Calculations on a Cl<sub>2</sub>H<sub>6</sub>Li<sub>3</sub>O<sub>6</sub>Sb(0001) slab (space group No. 166) with r²SCAN+rVV10 yield a surface energy of 0.37 J/m2.